Computed values

Formula & System & Method & N–O bond length at the defect [Å] \\
\hline
cubic Y$_{2}$O$_{3}$ & complex of Ca incorporated on the Y sublattice and N incorporated on the O sublattice, charge +2, C1 symmetry & HSE06 at r2SCAN's lattice & 1.250 \\